r²SCAN predicts that an In atom (bonded to 4 O; 3.01 Å from the defect) at an O vacancy (charge +2; the missing O was bonded to 2 In and 1 Zn; nearest metals In at 2.2 Å, Ga at 2.4 Å, Zn at 2.7 Å, Ga at 3.0 Å and In at 3.0 Å) in InGaZnO₄ (amorphous) (remark: such values missed their lab check, which had only other elements; a learned potential made the glass) has a ¹¹⁵In quadrupolar coupling constant C_Q of 421 MHz and an electric-field-gradient (EFG) asymmetry η of 0.07. optB88-vdW//rev-vdW-DF2 predicts that the reaction Co(acac)* + O* → Co* + CH3C(O)2CHC(CH3)O* on Co(0001) (acac: acetylacetonate) (remark: the same calculation in rev-vdW-DF2 missed its lab check; only an estimate, as no saddle converged) has a ΔE‡ from the separately adsorbed reactants of 1.34 eV.